Task: estimate the r²SCAN result for Rh₅NbSc₂B₂ (P4/mbm, No. 127).
Answer: Im ε_inter at ħω = 3 eV 21 and Im ε_inter at ħω = 5 eV 13

Task: estimate the r²SCAN+U+rVV10 shifted to the HSE06 gap result for VCuTlCl₅ (C2/c, No. 15).
Answer: index of refraction along b at a wavelength of 589 nm 2.36, 589 nm index of refraction with vibration direction nearly normal to (001) 2.01 and n(589 nm) at 4° from the a axis 2.48

Q: What does r²SCAN give for BaAuIn2Sn (Imm2)?
A: The g(EF) is 0.41 per eV per atom.

Task: estimate the r²SCAN result for Mg3IrPd2Sn3 (P-62m).
Answer: Ir 5d contribution to N(EF) in states per eV per Ir atom 0.32, Pd 4d contribution to N(EF) in states per eV per Pd atom 0.22, Sn 5s contribution to N(EF) in states per eV per Sn atom 0.10 and Sn 5p contribution to N(EF) in states per eV per Sn atom 0.44

Task: estimate the r²SCAN+U result for Fe₂Mo₂O₇(SeO₃)₂·H₂O (C2/c, No. 15).
Answer: slope of Eg versus pressure 9.3 meV/GPa, calculated dE_g/d ln V -0.41 eV, calculated rate of change of the minimum vertical gap with the natural logarithm of volume -0.82 eV, logarithmic derivative of the magnetic moment with respect to volume 0.01 and B 44.4 GPa

Q: What does r²SCAN give for Sr6CaMg2 (C2/m)?
A: The main component Vzz of the EFG tensor at Ca is 1.18 ×10²¹ V/m², the Ca quadrupolar asymmetry parameter ηQ is 0.19, the magnitude of CQ(Ca) is 1.17 MHz, the highest nuclear quadrupole resonance frequency of calcium is 0.249 MHz, the main component Vzz of the EFG tensor at Mg is 0.33 ×10²¹ V/m² and the Mg quadrupolar asymmetry parameter ηQ is 0.29.

Q: What does r²SCAN give for SrCa3Zn (Cm)?
A: The net magnetization is 0.02 Bohr magnetons per atom.

Q: What does HSE06 give for Co(BC₄N₄)₂·2H₂O (C2, No. 5)?
A: The calculated minimum direct band gap is 4.55 eV.

Q: What does r²SCAN give for GaRuNb (P6̄2m, No. 189)?
A: The V/N is 15.4 Å^3/atom.

Q: What does r²SCAN give for AlGa₂Ni₃ (P3̄m1, No. 164)?
A: The average Bader volume of Ni is 13.7 Å3, the average Bader volume of Ga is 12.1 Å3 and the average Bader volume of Al is 5.9 Å3.

Q: What does r²SCAN+rVV10 give for NiCs₂As₂ (Cmcm, No. 63)?
A: The electron effective mass is 0.76 mₑ.

Q: What does r²SCAN+U give for CsRbCuF4 (Cmcm)?
A: The avg. Bader charge (Cs) is 0.91 e, the avg. Bader charge (Rb) is 0.90 e, the avg. Bader charge (Cu) is 1.42 e and the avg. Bader charge (F) is -0.81 e.

Task: estimate the r²SCAN result for RhLa₅ (C2/m, No. 12).
Answer: bulk modulus 26 GPa

Task: estimate the r²SCAN result for ScPO₄ (P6₃mc, No. 186).
Answer: m*_DOS (electrons) 8.3 mₑ, conduction-band effective DOS at 300 K 6e+20 cm^-3, gap to the next-higher conduction band 0.08 eV, effective hole mass 2.9 mₑ, mdh* 13 mₑ and hole effective density of states (Nv) at 300 K 1.1e+21 cm^-3

Q: What does HSE06 give for Pu₂Cs₃Br₇ (Cmmm, No. 65)?
A: The calculated band-gap energy is 0.93 eV.

Q: What does r²SCAN+U shifted to the HSE06 gap give for NiLi₅F₈ (Cmmm, No. 65)?
A: The real part of the refractive index for E ∥ a at 589 nm is 1.52, the index of refraction along b at a wavelength of 589 nm is 1.43 and the refractive index nc at 589 nm is 1.55.

Q: What does r²SCAN give for Sc₂Gd₂BaO₇ (P4₂/mnm, No. 136)?
A: The magnitude of CQ(Gd) is 311 MHz, the highest nuclear quadrupole resonance frequency of gadolinium is 161 MHz, the main component Vzz of the EFG tensor at Sc is 2.56 ×10²¹ V/m², the Sc quadrupolar asymmetry parameter ηQ is 0.29, the magnitude of CQ(Sc) is 13.6 MHz and the highest nuclear quadrupole resonance frequency of scandium is 2.90 MHz.

Q: What does r²SCAN give for CrLiCs₂H₆ (P3̄m1, No. 164)?
A: The maximum spin moment within an atomic sphere is 2.15 Bohr magnetons.

Q: What does r²SCAN give for TbOCl (P4/nmm, No. 129)?
A: The stiffness matrix element C11 is 175 GPa, the stiffness matrix element C12 is 57.3 GPa, the stiffness matrix element C13 is 64.9 GPa, the stiffness matrix element C33 is 85.9 GPa, the stiffness matrix element C44 is 34.7 GPa and the stiffness matrix element C66 is 71.2 GPa.

Q: What does r²SCAN+rVV10 give for CeNa₂Rb₂S₄ (C2/m, No. 12)?
A: The hull distance is 61 meV per atom, the atomisation energy per atom is 3.87 eV atom⁻¹ and the density is 3.29 g/cm^3.

Q: What does r²SCAN give for LaAl3(BO3)4 (R32)?
A: The calculated rate of change of the minimum vertical gap with the natural logarithm of volume is -5.75 eV and the B is 186 GPa.

Task: estimate the r²SCAN result for V₂U₃Li₂O₁₅ (I4₁/amd, No. 141).
Answer: density 5.32 g/cm^3

Q: What does r²SCAN+rVV10 give for BiPtSr (Pnma, No. 62)?
A: The average interband contribution to Im(ε) in the 800–2500 nm range is 16.

Task: estimate the r²SCAN result for ReZr₂ (P4₂/mnm, No. 136).
Answer: g(EF) 0.92 per eV per atom